Computed values

Calculations on the vacancy–Si complex (v_O–Si_Ga) in monoclinic indium gallium zinc oxide (InGaZnO₄) [P2/m, monoclinic] (with its cations ordered, on the O site with 2 Ga + 2 Zn neighbours at a mean 1.99 Å, net spin 1 μB at charge +2 and 0 μB at charge +1, in a metastable form at charge +2) with HSE06 + one-dimensional multiphonon theory (remark: one charge is never the lowest (negative U); the pair isn't bound at some charges; other routes probably dominate; depends on where the coupling is taken; such values missed their lab check badly, and real capture can be far faster) yield a hole capture cross-section σp at 300 K via direct multiphonon emission, defect charge q = +1 before capture of 4.6e-20 cm², a hole capture cross-section σp at 150 K via direct multiphonon emission, defect charge q = +1 before capture of 3.4e-21 cm², a hole capture cross-section σp at 450 K via direct multiphonon emission, defect charge q = +1 before capture of 1.5e-19 cm², a nonradiative hole capture coefficient at 300 K, direct multiphonon emission, for a centre initially in charge state +1 of 3.7e-13 cm³/s and an activation energy of the hole capture cross section near 300 K for charge state +1 of 0.08 eV.

Calculations on the Si–N complex (Si_In–N_O) in bixbyite diindium trioxide (charge +3, spin 1/2, on the In site with 6 O at a mean 2.19 Å, about C1 symmetry, nucleus: N with 1 O at 1.36 Å and 1 Si at 1.79 Å, part of the defect and with the most spin) with HSE06 yield a ¹⁴N principal hyperfine coupling constant (smallest in magnitude) of -3.49 MHz, a nitrogen-14 hyperfine interaction tensor eigenvalue with the middle absolute value of -5.91 MHz, a ¹⁴N HFC tensor principal value of greatest magnitude of 107 MHz and a core contribution to A_iso(¹⁴N) of -37.3 MHz.

Calculations on one N2 molecule in glassy HfSiO₄ (at one cell's bottleneck, in a ring of 1 Hf, 5 Si and 6 O atoms, centred 1.87 Å from the nearest atom of the undisturbed glass, closest contact N to O 2.42 Å) with rev-vdW-DF2 on r²SCAN+rVV10 geometries (remark: not checked against measurements; a learned potential made the glass) yield a permeation barrier (highest point on the lowest-barrier path through the glass, relative to the free gas) of 1.92 eV and a diffusion activation energy ED (maximum along the most favourable pathway through the glass, measured from the most stable site) of 1.82 eV.

With TASK, we obtain for CrB-type scandium monosilicide (remark: not checked against measurements) a ballistic conductance per unit area across the (001) plane of 0.811 ×10¹⁵ S/m², a ballistic conductance per unit area across the (100) plane of 0.239 ×10¹⁵ S/m², a ballistic conductance per unit area across the (010) plane of 0.311 ×10¹⁵ S/m², a ballistic conductance per unit area across the (110) plane of 0.257 ×10¹⁵ S/m², a ballistic conductance per unit area across the (101) plane of 0.619 ×10¹⁵ S/m² and a ballistic conductance per unit area across the (011) plane of 0.765 ×10¹⁵ S/m².

With LAK on r²SCAN geometries, we obtain for an O atom (bonded to 2 In and 1 Zn at 1.87 to 2.17 Å) in amorphous InZnO_x (In/Zn = 2/1) (defect-free, quenched sample 1) (remark: such values missed their lab check; a learned potential made the glass) a ¹⁷O QCC (C_Q) of 4.77 MHz.

Calculations on lithium- and hafnium-codoped wurtzite GaN, with 4.17% and 8.33% of cation sites occupied, respectively (stress-free, one quasi-random Ga42Hf4Li2N48 cell) with PBEsol (remark: not checked against measurements) yield a cell parameter a of 3.217 Å and a unit-cell parameter c of 5.204 Å.

With r²SCAN+rVV10, we obtain for the reaction Hf(NMe2)4 → Hf(NMe2)3* + NMe2* (dissociative adsorption) on bare β-Si₃N₄(0001) (1.50 nm² cell) (remark: the saddle may be that of another motion) a ZPE(TS) − ZPE(adsorbed state) of -0.01 eV and a change in the transition-state energy on including ZPE, versus separated reactants of 0.08 eV.

With RPBE//rev-vdW-DF2, we obtain for adsorbed SiF on the (110) surface of tungsten (1.14 nm² cell) an E_f/adsorbate (mean) at 12.3 per nm², gas references HF, SiH₄ and H₂ of -1.71 eV.

With PBE0-D3(BJ)//ωB97X-D3(BJ), we obtain for the gas-phase dissociative ionization e⁻ + RuH(CO)4 → RuH(CO)3 + CO⁺ + 2 e⁻ (remark: not checked against measurements) a 0 K thermochemical threshold energy of 15.51 eV.

With ωB97M-V//PBE0-D3(BJ), we obtain for the gas-phase reaction MoHCl3(PMe3)2 → MoCl2(PMe3)2 + HCl (remark: not checked against measurements; the products need a change of spin) a ΔH^‡(298 K), single step of 171.9 kJ/mol, a Gibbs free energy of activation at 298 K and 1 bar (one step) of 169 kJ/mol, a Gibbs free energy of activation at 500 K and 1 bar (one step) of 167 kJ/mol and a Gibbs free energy of activation at 700 K and 1 bar (one step) of 167 kJ/mol.

Calculations on Mn on the Zn site (Mn_Zn) in wurtzite zinc monoxide (net spin 4 μB at charge +1 and 5 μB at charge 0) with HSE06 + one-dimensional multiphonon theory (remark: the carrier changes its orbital on the way; from an extrapolated curve; other routes probably dominate; such values missed their lab check badly, and real capture can be far faster) yield a direct MPE electron capture cross section at 300 K (initial charge +1) of 1.1e-16 cm², a direct MPE electron capture cross section at 150 K (initial charge +1) of 2.2e-16 cm², a direct MPE electron capture cross section at 450 K (initial charge +1) of 6.8e-17 cm², a Cn (300 K, direct multiphonon capture, defect charge q = +1 before capture) of 2.6e-09 cm³/s and an apparent activation energy for thermally activated electron capture, from σn(T) near 300 K, capture at charge +1 of -0.03 eV.

With PBE0-D3(BJ)//ωB97X-D3(BJ), we obtain for bond scission in a free Al(CF₃)₃ molecule to form Al(CF₃)₂ and CF₃ (remark: not checked against measurements) a bond dissociation energy at 0 K of 2.96 eV.